Simulation summary

trigonal Rb2NaIrBr6 (space group P-3m1, trigonal) by HSE06 -> calculated smallest direct gap 3.300 eV
monoclinic GaAl2Sb3(010) surface (space group Cc, monoclinic), film 13.0 angstroms in thickness by LDA -> calculated band gap 0.6 eV
monoclinic As2S2Se (space group P21/c, monoclinic), two-dimensional (2D) nanosheet, 1L by LDA -> electron effective mass 0.68 electron masses
monoclinic ScCu9Al2 (space group C2/m, monoclinic), neutral copper on the aluminum site (CuAl), 36-atom cell, chemical potentials of the pure elements by HSE06 (remark: doubtful: it includes the strain energy of another functional's geometry) -> formation energy 0.7 eV